Computed values

gas-phase reaction SeHBr → SeH + Br
functional: PBE0-D3(BJ)
Se-Br distance to the leaving ligand in the reactant: 2.310 Å
total Wiberg-Mayer bond order to the leaving ligand: 0.99
relaxed force constant of the bond that breaks: 231 N/m
Bader charge on the leaving ligand in the reactant: -0.21 e
electronic dissociation energy to unrelaxed fragments: 240 kJ/mol

gas-phase reaction SeMeBr → SeMe + Br
functional: PBE0-D3(BJ)
Se-Br distance to the leaving ligand in the reactant: 2.313 Å
total Wiberg-Mayer bond order to the leaving ligand: 0.96
relaxed force constant of the bond that breaks: 224 N/m
Bader charge on the leaving ligand in the reactant: -0.24 e
electronic dissociation energy to unrelaxed fragments: 249 kJ/mol